Simulation summary

We ran LAK ΔSCF on r2SCAN geometries on a Zn atom (neighbours O at 1.94, 1.99, 2.01 and 2.41 Å; H at 1.63 Å; nearest metal In at 2.95 Å; 1.63 Å from the defect) at an O vacancy with one H 2.6 Å away (charge -1; as H on metal; the missing O was bonded to 2 In and 1 Zn; the metals nearest to the vacant site are Zn at 1.7 Å, In at 1.7 Å, In at 1.9 Å, In at 3.2 Å and Zn at 3.7 Å) in amorphous In-Zn oxide (In:Zn = 1:2) (remark: not checked against measurements; a learned potential made the glass; metals trap two of the electrons, and in HSE06 such forms are almost never as stable as charge +1; without the cell's charged background, about 0.2 eV higher per unit of positive charge) and found that its core-level Zn 2p binding-energy shift (relative to its element's mean in the defect-free film) is -0.02 eV.
We ran LAK ΔSCF on r2SCAN geometries on a Zn atom (neighbours O at 1.88, 1.95, 2.01 and 2.01 Å; nearest metal Zn at 2.89 Å; 2.44 Å from the defect) at interstitial H (charge +1; as a hydroxyl; nearest metals Zn at 2.4 Å, Zn at 2.4 Å, Zn at 2.4 Å, Ga at 2.6 Å and Zn at 2.8 Å) in amorphous oxide of Ga and Zn in the atomic ratio 1:2 (remark: not checked against measurements; a learned potential made the glass; includes a lasting rearrangement of the glass; without the cell's charged background, about 0.2 eV higher per unit of positive charge) and found that its core-level Zn 2p binding-energy shift (relative to its element's mean in the defect-free film) is -0.41 eV.
We ran LAK ΔSCF on r2SCAN geometries on a Zn atom (neighbours O at 1.95, 2.00 and 2.00 Å; H at 1.73 Å; nearest metal Ga at 2.93 Å; 1.73 Å from the defect) at an O vacancy holding one H (charge +1; as H on metal; the missing O was bonded to 1 Ga and 3 Zn; nearest metals Zn at 1.7 Å, Zn at 2.0 Å, Ga at 2.1 Å, Zn at 2.9 Å and Ga at 3.4 Å) in amorphous oxide of Ga and Zn in the atomic ratio 1:1 (remark: not checked against measurements; a learned potential made the glass; without the cell's charged background, about 0.2 eV higher per unit of positive charge) and found that its core-level Zn 2p binding-energy shift (relative to its element's mean in the defect-free film) is 0.36 eV.
We ran r2SCAN ΔSCF on a Zn atom (neighbours O at 1.94, 1.94, 2.06, 2.14 and 2.35 Å; nearest metal Zn at 2.95 Å; 2.51 Å from the defect) at interstitial H (charge +1; as a hydroxyl; nearest metals Zn at 2.4 Å, Zn at 2.4 Å, Zn at 2.5 Å, Zn at 2.6 Å and Zn at 2.8 Å) in amorphous oxide of Ga and Zn in the atomic ratio 1:5 (remark: not checked against measurements; a learned potential made the glass; includes a lasting rearrangement of the glass; without the cell's charged background, about 0.2 eV higher per unit of positive charge) and found that its core-level Zn 2p binding-energy shift (relative to its element's mean in the defect-free film) is -0.48 eV.